DFT results

Formula  Case  Functional  Remark  Result
wurtzite GaN containing 4.17 at.% antimony relative to total cations  zero stress, single Ga46Sb2N48 SQS, monodomain state  r2SCAN+rVV10  this method missed its lab check; functionals disagree widely  piezoelectric constant d33 1.4 pm/V; piezoelectric constant d33,f of a clamped film (along c) 0.80 pm/V
polar orthorhombic (Pca21) HfO2 with Sc on 6.25% of the cation sites and compensating vacancies on 1.56% of the O sites  zero external stress, one Hf30Sc2O63 SQS supercell, one domain, index 1 for the long axis and 3 for the polar axis, pointing along P relative to fluorite  DFT (r2SCAN)  not checked against measurements  piezoelectric constant d33 -1.3 pm/V; piezoelectric constant d31 -3.3 pm/V; piezoelectric constant d32 -1.7 pm/V; piezoelectric constant d15 -3.0 pm/V; piezoelectric constant d24 6.7 pm/V; piezoelectric constant d33,f of a clamped film (along c) -2.79 pm/V
wurtzite Al0.75Sc0.25N alloyed with Ca and Hf at 2.08% and 2.08% of the cation sites, respectively  zero stress, single Al34Sc12HfCaN48 SQS, monodomain state  r2SCAN+rVV10  this method missed its lab check  piezoelectric constant d33 15.4 pm/V; piezoelectric constant d31 -5.8 pm/V; piezoelectric constant d15 -2.9 pm/V; piezoelectric constant d33,f of a clamped film (along c) 9.21 pm/V
wurtzite ZnO with Sn on 4.17% of the cation sites and compensating vacancies on 4.17% of the cation sites  stress-free, one quasi-random Zn44Sn2O48 cell, single domain  DFT (LDA)  the same calculation in r2SCAN+rVV10 missed its lab check; the gap is narrow, which makes responses unsure  piezoelectric constant d33 19.3 pm/V; piezoelectric constant d31 -7.9 pm/V; piezoelectric constant d15 -12.7 pm/V; piezoelectric constant d33,f of a clamped film (along c) 10.35 pm/V
polar orthorhombic (Pca21) Hf0.25Zr0.75O2 with Y on 12.5% of the cation sites and compensating vacancies on 3.12% of the O sites  stress-free, one quasi-random Zr21Hf7Y4O62 cell, single domain, axis 1 the long one and 3 along the polarization as counted from fluorite  DFT (r2SCAN)  not checked against measurements; a more distorted form of the stress-free polar phase is lower  piezoelectric constant d33 -1.4 pm/V; piezoelectric constant d31 0.9 pm/V; piezoelectric constant d32 -2.6 pm/V; piezoelectric constant d15 2.4 pm/V; piezoelectric constant d24 12.3 pm/V; piezoelectric constant d33,f of a clamped film (along c) -2.01 pm/V
wurtzite Al0.67Sc0.33N with 4.17% Ti on the cation sublattice and 4.17% C on the anion sublattice  zero stress, single Al30Sc16Ti2C2N46 SQS, monodomain state  DFT (LDA)  the same calculation in r2SCAN+rVV10 missed its lab check  piezoelectric constant d33 39.8 pm/V; piezoelectric constant d31 -13.7 pm/V; piezoelectric constant d15 -2.1 pm/V; piezoelectric constant d33,f of a clamped film (along c) 17.67 pm/V
wurtzite AlN with Sc on 4.17% of the cation sites  stress-free, one quasi-random Al46Sc2N48 cell, single domain  hybrid DFT (HSE06)  -  piezoelectric constant d33 6.2 pm/V; piezoelectric constant d31 -2.5 pm/V; piezoelectric constant d15 -2.7 pm/V; piezoelectric constant d33,f of a clamped film (along c) 4.58 pm/V
wurtzite AlN with Mg on 12.5% of the cation sites and Ti on 12.5% of the cation sites  stress-free, one quasi-random Al36Mg6Ti6N48 cell, single domain  r2SCAN+rVV10  this method missed its lab check  piezoelectric constant d33 10.4 pm/V; piezoelectric constant d31 -3.8 pm/V; piezoelectric constant d15 -2.2 pm/V; piezoelectric constant d33,f of a clamped film (along c) 7.14 pm/V